Simulation summary

With DFT-r2SCAN, we obtain for the Ho2In(11-20) surface in P63/mmc a r2SCAN E_ads(H2, molecular) of -0.21 eV.

With DFT-r2SCAN, we obtain for the (010) surface of MnCoB3 in Cmcm a r2SCAN E_ads(H2, molecular) of -0.24 eV.

With DFT-r2SCAN, we obtain for the ZnInAsSe(11-20) surface in R3m a r2SCAN E_ads(H2, molecular) of -0.05 eV.

With DFT-r2SCAN, we obtain for the Sc4AsS3(001) surface in I4/mmm a r2SCAN E_ads(H2, molecular) of -0.12 eV.

Calculations on the zirconium disilicide(021) surface in Cmcm with DFT-r2SCAN yield a r2SCAN E_ads(H2, molecular) of -0.09 eV.

Calculations on the HgMnTeO6(0001) surface in P312 with DFT-r2SCAN yield a r2SCAN E_ads(H2, molecular) of -0.11 eV.

Calculations on the dolomite-type SrSn(BO3)2(01-12) surface in R-3 with DFT-r2SCAN yield a r2SCAN E_ads(H2, molecular) of -0.13 eV.

With DFT-r2SCAN, we obtain for the rock-salt scandium monosulfide(100) surface in Fm-3m a r2SCAN E_ads(H2, molecular) of -0.12 eV.

With DFT-r2SCAN, we obtain for the GaTi8N4(310) surface in I4/m a r2SCAN E_ads(H2, molecular) of -0.55 eV.

Calculations on the (010) surface of MgZn3O4 in Cm with DFT-r2SCAN yield a r2SCAN E_ads(H2, molecular) of -0.20 eV.

With DFT-r2SCAN, we obtain for the SrGaGe(10-14) surface in P63/mmc a r2SCAN E_ads(H2, molecular) of -0.10 eV.

With DFT-r2SCAN, we obtain for the SrAg8In4(100) surface in I4/mmm a r2SCAN E_ads(H2, molecular) of -0.09 eV.

Calculations on the Ruddlesden-Popper Ca3Ti2O7(100) surface with DFT-r2SCAN yield a r2SCAN E_ads(H2, molecular) of -0.11 eV.

Calculations on the Ca7Al3N2(100) surface in Cmmm with DFT-r2SCAN yield a r2SCAN E_ads(H2, molecular) of -0.06 eV.

With DFT-r2SCAN, we obtain for the ZrGaGe(010) surface in Cmcm a r2SCAN E_ads(H2, molecular) of -0.28 eV.

Calculations on the (10-10) surface of Lu3Hg5Tl in P63/mcm with DFT-r2SCAN yield a r2SCAN E_ads(H2, molecular) of -0.22 eV.

With DFT-r2SCAN, we obtain for the (0001) surface of InWO4 in P-3m1 a r2SCAN E_ads(H2, molecular) of -0.06 eV.

With DFT-r2SCAN, we obtain for the Ba5Co5O14(10-10) surface in P-3m1 a r2SCAN E_ads(H2, molecular) of -0.11 eV.

With DFT-r2SCAN, we obtain for the Y3MgO(100) surface in Pm-3m a r2SCAN E_ads(H2, molecular) of -0.31 eV.

With DFT-r2SCAN, we obtain for the ScNbC2(10-14) surface in R-3m a r2SCAN E_ads(H2, molecular) of -0.14 eV.

Calculations on the La5Tl2Bi2(100) surface in Cmce with DFT-r2SCAN yield a r2SCAN E_ads(H2, molecular) of -0.15 eV.

With DFT-r2SCAN, we obtain for the Zr5Sn3C(10-10) surface in P63/mcm a r2SCAN E_ads(H2, molecular) of -0.24 eV.

With DFT-r2SCAN, we obtain for the (001) surface of BiTaO4 in Pnna a r2SCAN E_ads(H2, molecular) of -0.08 eV.

With DFT-r2SCAN, we obtain for the Ca4Al2N(100) surface in Cmmm a r2SCAN E_ads(H2, molecular) of -0.08 eV.